Simulation summary

optB88-vdW//rev-vdW-DF2 run on SiHCl3/TiSi2(021) adsorption system (C49 phase, Si outermost layer, axes ordered a < c < b) (remark: the same calculation in rev-vdW-DF2 missed its lab check) finished: surface binding energy of the adsorbate, Eb (negative if bound) = -0.45 eV, ΔEf (vs. HCl(g), SiH4(g), H2(g)) = -2.94 eV
PBEsol run on Sb-doped orthorhombic Pbcn Hf0.5Zr0.5O2 with 12.5% of cation sites doped and charge-compensating O vacancies on 3.12% of O sites, zero stress, one Hf14Zr14Sb4O62 special quasirandom structure (SQS) (remark: not checked against measurements) finished: smallest of the three pseudocubic lattice parameters = 4.983 angstrom, pseudocubic lattice parameter bpc, with apc ≤ bpc ≤ cpc = 5.209 angstrom, long-axis lattice parameter of the pseudocubic cell = 5.676 angstrom